compound  symmetry  case  functional  remark  result
monoclinic Y6PSb5  C2/m  -  HSE  -  calculated E_gap 0.00 eV
monoclinic InGaAl2O6  C2/c  (001) facet, film thickness 10.4 Å  TM  -  calculated E_gap 1.78 eV
hexagonal Hf3C2Si  P63/mmc  neutral B_i, supercell size: 36 atoms, reference: pure elements  r²SCAN  -  defect formation energy -0.25 eV
orthorhombic Ni8InSn2  Immm  neutral In_Sn, supercell size: 33 atoms, reference: pure elements  r²SCAN  -  defect formation energy 0.35 eV
monoclinic In5Ga2P4As3  Cm  neutral V_As (next to 1 Ga and 3 In), supercell size: 42 atoms, reference: pure elements  PBEsol+D3(BJ)  doubtful: it includes the strain energy of another functional's geometry  defect formation energy 2.54 eV
tetragonal RuRhPt6  P4/mmm  neutral Ru_Rh, supercell size: 32 atoms  N12  -  D(E) averaged from about 0.4 eV below to about 0.4 eV above EF 1.542 states/eV per atom
tetragonal MgPtIn  I4mm  (100) facet, film thickness 8.7 Å  r2SCAN+SOC  -  calculated E_gap 0.00 eV
VCoAs  -  (110) thin film, around 8 Å in thickness, indices relative to the ordered structure's axes  GGA-PBEsol  -  CBM depth below vacuum 4.64 eV
monoclinic Pt4S3Se3Te2  Cm  atomically thin sheet, 2 monolayers  r2SCAN+D3(BJ)  doubtful: the gap is so narrow that the bands may be crossed or inverted  calculated minimum direct energy gap 0.474 eV
tetragonal TaIr3Al2  P4/mmm  neutral V_Ir (13-fold site), supercell size: 24 atoms  HSE  -  D(E) averaged from about 0.4 eV below to about 0.4 eV above EF 0.264 states/eV per atom
hexagonal Hf6GaSb2  P-62m  -  optB86b-vdW  -  D(E) averaged from about 0.2 eV below to about 0.2 eV above EF 0.329 states/eV per atom
rhombohedral Ti8SiC3  R-3m  Ta_Ti (3-fold site), sublattice concentration 1/16  HSEsol  -  D(E) averaged from about 0.4 eV below to about 0.4 eV above EF 0.446 states/eV per atom
rhombohedral Sc4Au3Sn  R-3m  -  PET-MAD-S 1.6 (machine-learned potential)  -  second-order elastic constant C44 29.52 GPa; ν_VRH 0.361; longitudinal wave speed cL in a polycrystal 3.708 km/s; transverse sound velocity vt of the polycrystalline aggregate 1.728 km/s; ΘD (elastic) 212.5 K
hexagonal Sc2RhGa3  P63/mmc  -  HSE12s  -  D(E) averaged from about 0.4 eV below to about 0.4 eV above EF 0.335 states/eV per atom
monoclinic LaSeO3F  P21/m  (001) facet, film thickness 6.7 Å  HSE  -  calculated E_gap 5.78 eV
Hf3GaC  Cmcm  Mn substituting for Hf (14-fold site), 8.33% Mn  GGA-PBEsol  -  lattice constant a 3.299 Å; unit cell dimension b 11.38 Å; c 8.633 Å; mean dopant-site bond length (CN = 2) 2.083 Å; ΔV/V (per-atom volumes) -2.494 %